When the reaction O-Ta(NMe2)4* + O → O-Ta(NMe2)3(NMeCH2)* + OH (hydrogen abstraction by a radical; following O-H* + Ta(NMe2)5 → O-Ta(NMe2)4* + HNMe2; the grafted Ta is bonded to one O of the surface) on low-cristobalite SiO2(101) with 4.9 single silanol groups per square nanometre (1.63 nm² surface cell) is calculated with r2SCAN+rVV10 (remark: not checked against measurements), the reaction energy for the lowest-energy site found, between separated reactants and separated products is -0.73 eV. When aqueous-phase scission of the indium–nitrogen bond in In(OH)2(H2O)-NHIn(OH)2(H2O) (a molecular model for InN) by the OH⁻ ion (3 extra explicit H2O, [etchant] = 1 M, hydrolysis pathway) is calculated with ωB97M-V/SMD//B3LYP-D4 (remark: this method missed its lab check; includes the metal's uptake of water; the metal may hold too few waters; forms with a further bridge, which can be much lower, were left out), the electronic energy of the transition state relative to the separated reactants (In-N breaks and H transfer) is -75.7 kJ/mol. We ran HSE06 band edges on the r2SCAN+rVV10 line-up on the short-circuited W(110)/Pca2_1-HfO2(001)/W(110) heterostructure (8 cation planes thick, bcc W strained to fit the film, abrupt single-domain model, polarization counted from cubic fluorite, with 1/2 O removed for each outermost cation at its top interface, polarized away from the top interface) (remark: this method missed its lab check) and found that its n-type SBH (polarization away from the interface) is 2.28 eV, its electron SBH at the interface on the head side of the polarization vector is 2.83 eV, its hole Schottky barrier height with polarization pointing away from the interface is 3.88 eV and its EF − EV at the interface that the polarisation points towards is 3.34 eV. When the elementary step SiFI3* → SiFI2* + I* on the Si-terminated (210) surface of HfSi (cell with b < c < a) is calculated with harmonic transition-state theory on RPBE//rev-vdW-DF2 (remark: it probably has a faster way to split; no saddle, as the path falls straight to the products), the log10 of the reverse rate constant in s⁻¹ at 300 °C, per site at unit coverages is 3.3 and the log10 of the reaction probability per gas-surface collision at 300 °C is 0.0. We ran hybrid DFT (HSE06) on interstitial H in amorphous In-Ga-Zn oxide (In:Ga:Zn = 2:3:1) (174-atom sample no. 3, Fermi level at the conduction band minimum, against ½H2) (remark: a learned potential made the glass; the activation energy is too high, to judge by measurements) and found that its formation plus migration energy for long-range diffusion, from the lowest-energy site, charge state +1 is 0.48 eV. When a lithium-for-gallium substitution (Li_Ga) in cubic GaAl3P4 (space group P-43m, cubic) (alloy with ordered site occupancies) is calculated with hybrid DFT (HSE06) (remark: not converged with the cell's size), the FWHM at 300 K of the luminescence from electron capture by a centre of charge -1 is 0.38 eV. We ran DFT (LDA) on layered hexagonal (held flat) GaN with Be on 16.7% of the cation sites and Ti on 16.7% of the cation sites (stress-free, one quasi-random Ga32Be8Ti8N48 cell) (remark: the same calculation in HSE06 missed its lab check) and found that its calculated bandgap energy (counting any defect levels) is 0.7 eV. When an O vacancy carrying 2 added H near the interface of an Al2O3 layer on Ga-terminated GaAs(001) (0.1 Å into the amorphous Al2O3 from interface 1, the upper cation-terminated (001) face of GaAs against Al2O3) is calculated with HISS (remark: one site in one model; one charge is only metastable; includes a wider rearrangement of the stack; the same calculation in HSE06 missed its lab check), the energy of the +2/+1 transition level relative to the valence-band edge of GaAs is 1.91 eV. When a Si dangling bond (backed by two O and one Si) near the interface of SiO2 on Si(111) (1.4 Å into the amorphous SiO2 from interface 1, total charge +1, reaction: Si-H → bare Si + H in a nearby bond) is calculated with DFT (r2SCAN) (remark: one path at one site in one model; only H's modes are counted; the same calculation in HSE06 missed its lab check), the ΔE_ZPE‡ (forward, H) is -0.143 eV, the ZPE correction to the forward barrier (D) is -0.101 eV, the ΔZPE of the reverse barrier with hydrogen is -0.096 eV, the ZPE correction to the reverse activation energy (D) is -0.068 eV, the ZPE correction to the reaction energy (H) is -0.048 eV and the reaction-energy shift from zero-point motion for ²H is -0.034 eV. We ran RPBE//rev-vdW-DF2 on the reaction CO2* → CO* + O* on Ir(111) precovered with 3.9 CO per nm² (1.03 nm² cell) (remark: not checked against measurements) and found that its reaction energy at infinite separation of the adsorbed species is 0.05 eV. When a single Ti adatom at a densely packed step edge of W(110) is calculated with DFT-PBEsol, the energy change on moving from the terrace to the foot of the step is -0.755 eV. We ran DFT (r2SCAN) on orthorhombic ZrO2 (zirconium oxide) (space group Pca21, orthorhombic) (polar o-phase (b < c < a setting), (001)[010] shear, remaining stresses relaxed) and found that its relative volume change at 1.4% shear strain is 0.0 %, its relative volume change at 3.5% shear strain is 0.1 %, its relative volume change at 5.2% shear strain is 0.1 %, its relative volume change at 6.1% shear strain is 0.1 %, its relative volume change at 7% shear strain is 0.2 % and its relative volume change at 8.8% shear strain is 0.3 %. When vacancy-compensated Si-doped Al0.75Sc0.25N in the layered hexagonal phase, kept flat, with 6.25% Si and 2.08% vacancies per cation site (in-plane lattice fixed to that of wurtzite (0001) at +2% biaxial strain, one Al32Sc12Si3N48 special quasirandom structure) is calculated with r2SCAN+rVV10, the mean Bader net atomic charge on aluminum is 2.52 e, the mean Bader net atomic charge on scandium is 1.87 e, the mean Bader net atomic charge on silicon is 3.15 e and the mean Bader net atomic charge on nitrogen is -2.34 e. When Au at the Σ5 (210)[001] symmetric tilt grain boundary in bcc Mo (one solute atom per 0.89 nm²) is calculated with DFT (r2SCAN) (remark: only its sign was checked against measurements), the Rice-Wang change in work of separation per solute atom, solute at its most stable site on either fracture surface (negative if embrittling) is -1.26 eV and the change in work of separation per area, solute in the most favourable surface site on either side of the fracture is -0.23 J m⁻². When a Cl atom (bonded to 2 Y of the surface) of reacted SiMe3Cl (split into C3H9Si (on O) and Cl (on Y)) on fluorinated bixbyite Y2O3(111), with 3.1 bridging F per nm² (coverage 0.52 per nm²) is calculated with HSE06 ΔSCF on r2SCAN+rVV10 geometries (remark: not checked against measurements; other products may be lower), the shift in chlorine 2p3/2 binding energy from that of chlorine bonded to silicon in trimethylchlorosilane (TMCS) vapor is -2.39 eV. We ran optB88-vdW//rev-vdW-DF2 on the reaction SiH2I2* → SiHI2* + H* on Si-terminated CoSi2(111) precovered with 0.7 iPr-dad per nm² (1.49 nm² cell, iPr-dad: 1,4-diisopropyl-1,4-diazabutadiene) (remark: the same calculation in rev-vdW-DF2 missed its lab check on clean surfaces' barriers; the saddle is mainly another motion than the bond's breaking; the clean surface's cell may differ in width; the clean surface's value is doubtful) and found that its ΔΔE_TS (covered − clean, each vs. gas phase) is -0.12 eV. When gaseous CuEt (name: ethylcopper) is calculated with binary-encounter-Bethe (BEB) theory on G0W0 levels//ωB97X-D3(BJ) (remark: not checked against measurements), the Maxwellian-averaged ionization rate coefficient at an electron temperature of 2 eV is 4.2e-16 m³/s, the Maxwellian-averaged ionization rate coefficient at an electron temperature of 3 eV is 2.8e-15 m³/s, the Maxwellian-averaged ionization rate coefficient at an electron temperature of 5 eV is 1.6e-14 m³/s and the Maxwellian-averaged ionization rate coefficient at an electron temperature of 10 eV is 7.5e-14 m³/s. When Gd in place of Zr at the 180° domain wall on (100) in polar orthorhombic (Pca21) ZrO2 (with the tetragonal pattern kept and the polar layers in register, charge -1, defect at (0, 0, 0) of the non-polar parent's cell, one defect per 51 Å² of wall, wall moving with oxygen staying in its cation tetrahedron) is calculated with r2SCAN+rVV10 (remark: not checked against measurements; depends on the cell's width), the activation energy for motion of an equal area of pristine domain wall is 0.171 eV. We ran r2SCAN+rVV10//rev-vdW-DF2 on the loss of one H atom from adsorbed CHCHCHCHCCHCH to the Rh(100) surface, leaving CHCHCCHCHCHC* and H* (remark: the same calculation in rev-vdW-DF2 missed its lab check) and found that its activation energy (Ea) relative to the adsorbed reactant state is 0.55 eV. When the gas-phase ligand exchange Ti(CH3)2Cp2 + AlCl3 → Ti(CH3)2CpCl + AlCpCl2 is calculated with ωB97M-V//ωB97X-D3(BJ) (remark: not checked against measurements; a lower saddle may exist), the TS enthalpy at 298 K relative to separated reactants (singlet pathway, step 1 of 2) is 22.5 kJ/mol. We ran rev-vdW-DF2 on the band of the rock of CH3 bonded to N (mixed with the antisymmetric N-C stretch of CH3 bonded to N; the 3rd highest in wavenumber of 3 such; 7 modes per cell) at the reacting site after the step Hf(NMe2)4 → Hf(NMe2)3* + NMe2* on Al(111) with no preadsorbed species (cell area 1.1 nm²) (remark: not checked against measurements; the product may have lower forms) and found that its IR band intensity per simulation cell (electric field along the surface normal) is 1.0 km/mol. When Li on Ca's site next to a vacancy of Ca in CaF2 (space group Fm-3m) (in the lowest form on its migration path) is calculated with DFT-PBEsol (remark: the pair may not be bound; not checked against measurements), the relaxation volume in charge state -3 with the Fermi level at the valence band maximum is 23.0 Å³ and the V_rel (q = -3, EF = CBM) is -9.4 Å³. When the silicon–zinc complex (Si_Al–Zn_Al) in alpha-aluminium oxide (charge +1, spin 1/2, about C1 symmetry, nucleus: Zn with 6 O at 1.92 to 2.24 Å, part of the defect, 2.07 Å from the atom with the most spin) is calculated with hybrid DFT (HSE06) (remark: the isotropic part lacks core polarization), the a_iso(⁶⁷Zn) is -75.2 MHz and the ⁶⁷Zn dipolar hyperfine coupling T (A∥ = a_iso + 2T) is -19.4 MHz. When the aqueous conversion of [Zr(C2H3O2)2(H2O)4]²⁺ (dodecahedral, singlet, ligand bound by 4 carboxyl O) to [Zr(C2H3O2)2(H2O)5]²⁺ (tricapped trigonal prismatic, singlet, ligand bound by 4 carboxyl O) (balanced by liquid water; ligand, in any protonation state: acetate) is calculated with PBE0-D3(BJ)/SMD//B3LYP-D4 with no outer waters (remark: not checked against measurements), the ΔG° at 25 °C is 21.9 kJ/mol. When SiH3Cl* dissociation to SiH2Cl* + H* on the (10-12) face of Si-terminated NbSi2 carrying 7.8 CH3 per nm² (surface cell area 1.53 nm²) is calculated with RPBE//rev-vdW-DF2 (remark: the surface itself rearranges; the layer rearranges into a higher form than its reference, and a lower one may exist; may include a further rebuilding of the surface; any barrier to entering the layer is left out), the transition-state energy relative to the gas-phase reactant is 0.70 eV. We ran ωB97M-V on a saddle from the learned potential OrbMol-v2 on the gas-phase reaction RuCl4 + HBr → RuBrCl3 + HCl (remark: not checked against measurements; DFT didn't confirm this saddle; a ground state's spin is unsure) and found that its electronic energy change from the separated reactants to the transition structure on the singlet potential energy surface is 53.0 kJ/mol. When an O atom (bonded to 1 In and 2 Zn; 2.16 Å from the defect) at an O vacancy (charge +2; the missing O was bonded to 1 In and 3 Zn; nearest metals Zn at 2.0 Å, Zn at 2.2 Å, Zn at 2.5 Å, In at 2.6 Å and In at 3.3 Å) in amorphous In-Zn oxide (In:Zn = 1:5) is calculated with DFT (r2SCAN) (remark: such values missed their lab check; a learned potential made the glass), the oxygen-17 quadrupolar coupling C_Q is 5.35 MHz and the asymmetry ηQ of the quadrupole coupling tensor is 0.25. We ran r2SCAN+rVV10//rev-vdW-DF2 on Ru(Me-amd)2(CO)2 adsorbed on Ru(0001) precovered with 13.2 Al per nm² (1.59 nm² cell, Me-amd: N,N'-dimethylacetamidinate) (remark: the same calculation in rev-vdW-DF2 missed its lab check on clean surfaces; the search may have missed a lower arrangement of the layer) and found that its E_ads (negative if bound) is -2.31 eV. When a Hf monomer on Ag(100) is calculated with r2SCAN+rVV10 (remark: this method missed its lab check on barriers), the adatom migration barrier for hopping in the most favorable direction is 0.732 eV and the activation energy for adatom exchange with a surface atom is 0.363 eV. When the removal of one surface atom as SiCl(g) on clean 4H-SiC(11-20) after uptake of 7.5 HCl/nm² (1.07 nm² surface cell) is calculated with rev-vdW-DF2//r2SCAN+rVV10 (remark: not checked against measurements; an upper bound), the lowest-energy removal cost among the sites examined, any ligands taken off the surface is 8.09 eV. When the gas-phase abstraction MoHCp(CO)3 + CH3 → MoCp(CO)3 + CH4 is calculated with ωB97M-V//ωB97X-D3(BJ) (remark: this method missed its lab check on transition metals' reaction enthalpies), the ΔrH(298 K) is -154.7 kJ/mol, the molar Gibbs energy change on reaction at 100 °C and a pressure of 1 bar is -156.7 kJ/mol, the molar Gibbs energy change on reaction at 200 °C and a pressure of 1 bar is -156.6 kJ/mol, the molar Gibbs energy change on reaction at 300 °C and a pressure of 1 bar is -156.2 kJ/mol and the molar Gibbs energy change on reaction at 400 °C and a pressure of 1 bar is -155.6 kJ/mol. We ran optB86b-vdW on r2SCAN geometries on a rhenium-for-silicon substitution (Re_Si) in hexagonal Pd2Si (dipalladium silicide) (space group P-62m, hexagonal) (most favorable crystallographically distinct site, rich conditions limited only by the pure elements or spontaneous vacancies, no other intermetallics or compounds included) (remark: not checked against measurements) and found that its Re impurity formation energy in the Pd-rich limit, referenced to bulk Re is 2.30 eV and its Re impurity formation energy in the Si-rich limit, referenced to bulk Re is 4.32 eV.